## hydroxylated α-Al₂O₃(0001) slab carrying 15.3 bridging OH groups per square nanometer of surface, O atom (in C10H14IrO4; bonded to C and Ir; O-C 1.28 Å, O-Ir 1.99 Å; one of 2 alike) of the adsorbed product of the step O-H* + Ir(acac)3 → O-Ir(acac)2* + Hacac, adsorption density 0.73 nm⁻²
PBEsol ΔSCF on r2SCAN+rVV10 geometries results
remark: its lab check passed, but had no case like this; the product may have lower forms
O 1s chemical shift referenced to the substrate's own O 1s line: 1.91 eV

## bare Co(0001), O atom (in C5MoO5; bonded to C, and to Co of the surface; one of 2 alike) of the adsorbed product of the step Mo(CO)6 → Mo(CO)5* + CO*, coverage 1.19 per nm²
r2SCAN ΔSCF on r2SCAN+rVV10 geometries results
remark: not checked against measurements; the product may have lower forms
core-level shift (CLS) of O 1s, after addition of the surface's pre-adsorption work function, with respect to O bound to C in the free hexacarbonylmolybdenum(0) molecule: -3.83 eV
initial-state part of the O 1s shift (relative to O bonded to C in gaseous hexacarbonylmolybdenum, after adding the adsorbate-free surface's work function): -0.76 eV
final-state (screening) part of the O 1s shift (relative to O bonded to C in gaseous hexacarbonylmolybdenum, after adding the adsorbate-free surface's work function): -3.07 eV